r2SCAN+D3(BJ)-ATM run on SrAgTeF in P4/nmm, No. 129, Bi replacing Te, substituted fraction x = 1/8 (remark: doubtful) finished: net spin magnetisation per cell = 0.333 Bohr magnetons, largest local magnetic moment (spin contribution) = 0.093 Bohr magnetons